compound & space group & functional & E_form [eV per atom] \\
\hline
Pb4Se3S & #221 & MACE-MPA-0 (machine-learned potential) & -0.6 \\
Sn6NiCo2 & #164 & LDA & -0.2 \\